{"compound": "monoclinic ZrO2", "space_group": "P21/c", "system": "Cl on O's site next to Ga on Zr's site, charge -1, spin 1/2, on the O site with 3 Zr at a mean 2.09 Å, about C1 symmetry, nucleus: Zr with 7 O at 2.05 to 2.30 Å, 5.64 Å from the atom with the most spin", "method": "r2SCAN on HSE06 geometries", "remark": "hardly checked against measurements for such a metal; this charge is never the stable one; the orbital term is left out, and may be large; the isotropic part lacks core polarization; in a test radical the isotropic part was over 25% off the all-electron value", "axial ⁹¹Zr hyperfine coupling b (A∥ = a + 2b) [MHz]": 0.44}